Calculated properties

1. Hg2OCl in P-1, S substituting for O, 1 in 8: HSE06 theoretical maximum bandgap in the neighbourhood of the Fermi energy 2.678 eV, theoretical HOMO-LUMO gap 2.678 eV
2. ordered Sc₀.₈₇₅Al₀.₁₂₅N in No. 47, C_N (site 1 of 4), 1/16 substitution: r2SCAN theoretical maximum bandgap in the neighbourhood of the Fermi energy 0.227 eV, theoretical HOMO-LUMO gap 0.000 eV
3. LaO₂ in No. 12: DD-PBE0 theoretical maximum bandgap in the neighbourhood of the Fermi energy 5.924 eV, theoretical HOMO-LUMO gap 5.924 eV
4. delafossite silver indium oxide in No. 166, Y_Ag, 1/16 substitution: optB88-vdW theoretical maximum bandgap in the neighbourhood of the Fermi energy 0.239 eV, theoretical HOMO-LUMO gap 0.000 eV [measured: undoped AgInO2 (α, delafossite, R-3m): band gap = 1.9 eV]
5. Mg₂Zn₅O₇ in No. 44, Al_Zn (site 1 of 3), 1/10 substitution: HSE06 theoretical maximum bandgap in the neighbourhood of the Fermi energy 2.381 eV, theoretical HOMO-LUMO gap 0.000 eV
6. In₂Al₃P₄Sb in No. 8: AK13 theoretical maximum bandgap in the neighbourhood of the Fermi energy 2.213 eV, theoretical HOMO-LUMO gap 2.213 eV
7. YAlO₂S in No. 99, Ca_Y, 12.5% Ca-doped: r2SCAN theoretical maximum bandgap in the neighbourhood of the Fermi energy 4.066 eV, theoretical HOMO-LUMO gap 0.000 eV
8. CdHgZn₆Te₈ in No. 8, neutral V_Te (site 2 of 8), calculated in a cell of 32 atoms: HSE06 theoretical maximum bandgap in the neighbourhood of the Fermi energy 1.560 eV, theoretical HOMO-LUMO gap 1.560 eV